Simulation summary

Formula; Symmetry; System; Method; Result; expt.
(NO₂)AgF₄; P1̄; -; HSE06; calculated bandgap energy 3.56 eV; -
Ba₂PtAu intermetallic; Amm2; -; linear response in PBEsol; total EPC strength 0.30; -
lithium silver magnesium sulfide LiAgMgS₂; P3m1; -; r2SCAN, averaged at 300 K; direction-averaged hole mass 1.31 m_0; -
Zr2O3(CNO)2; P-1; -; r2SCAN+rVV10; ε(0) 10.5; -
BPN2; Pmn21; temperature: 300, bands: hse06, carriers: holes, doping: 19; AMSET (r2SCAN's bands fitted to HSE06's, with spin-orbit coupling); "AMSET hole drift mobility at T = 300 K 1004 cm² V⁻¹ s⁻¹; AMSET hole mobility along the second-best axis at 300 K 1020 cm² V⁻¹ s⁻¹; fraction of hole scattering due to polar phonons in the pure crystal at 300 K 75 %; inverse hole lifetime due to polar phonons in the impurity-free crystal at 300 K 3.1 per ps; μh (p = 10¹⁹ cm⁻³, 300 K, AMSET) 121 cm² V⁻¹ s⁻¹; AMSET electrical conductivity at 300 K for a hole concentration of 10¹⁹ cm⁻³ 195 S/cm"; -
TlI-type SnS; -; -; r2SCAN; "largest principal effective mass of holes 0.60 m_0; energy separation between the highest and second-highest valence bands at the VBM k-point 1.59 eV; minimum interband spacing to the next-higher band over near-edge electron states 2.62 eV; minimum splitting between the top two valence bands near the VBM 1.28 eV; average in-plane electron effective mass (r2SCAN) 0.82 m_0"; SnS (orthorhombic, Pnma): hole mass 0.95 m_e (density-of-states)
tantalum tungsten telluride TaWTe₄; P6̄m2; -; rev-vdW-DF2; magnetic moment per atom 0.00 μ_B/atom; -
Ca₃Rh₄Sn₄ intermetallic; I4̄3m; -; r2SCAN; enthalpy of formation -0.69 eV atom⁻¹; -